{"compound": "O dangling bond (backed by one Si) near the interface of SiO2 on 3C-SiC(001)", "system": "3.6 Å into the amorphous SiO2 from interface 1", "method": "HSE06", "remark": "one site in one model; its depth differs with its charge; this method missed its lab check", "transition level above valence band of 3C-SiC (0/-1) [eV]": 1.29}